Computed values

| formula | theory | remark | ΔE‡ for passage through the sheet, relative to the landing site [eV] |
|---|---|---|---|
| one Zn atom on free-standing pristine monolayer 1H-MoTe2 | RPBE on r2SCAN+rVV10 geometries | not checked against measurements | 2.43 |
| one Li atom on free-standing monolayer h-BN with a six-atom hole (one ring) whose 6 rim atoms each carry one H | rev-vdW-DF2 on r2SCAN+rVV10 geometries | not checked against measurements | 0.47 |
| single Pd atom on freestanding monolayer 1H-MoSe₂ with a V_Mo defect | rev-vdW-DF2 on r2SCAN+rVV10 geometries | not checked against measurements; leaving the opening costs more | 0.07 |
| one Cu atom on a free-standing trigonal-prismatic (1H) MoS₂ monolayer lacking one S atom in the upper face and the S atom directly beneath it | r2SCAN+rVV10 | not checked against measurements | 3.00 |
| single Zn atom on free-standing graphene with a six-atom vacancy (one ring removed) whose 6 edge atoms are each terminated by one H | HSE06+rVV10 on r2SCAN+rVV10 geometries | not checked against measurements | 2.18 |
| In single atom on freestanding 1H-MoS₂ (monolayer) with a 21.8° tilt grain boundary of 5-7 dislocation cores and S-S bonds | r2SCAN+rVV10 | not checked against measurements | 2.06 |
| Li single atom + V_S(top) + V_S(bottom), nearest pair, in free-standing 1T-ZrS₂ monolayer | HSE06+rVV10 on r2SCAN+rVV10 geometries | not checked against measurements; the empty opening is metastable; assumes that the spin changes freely | 1.60 |
| single V atom on freestanding pristine monolayer 1T-PtS₂ | HSE06+rVV10 on r2SCAN+rVV10 geometries | not checked against measurements | 2.13 |
| one V atom on free-standing monolayer 1T-PtSe2 with two Se vacancies, one in each face and as close as they can be | rev-vdW-DF2 on r2SCAN+rVV10 geometries | not checked against measurements; may not be converged; a trap on the path costs more to leave; leaving the opening costs more | 0.49 |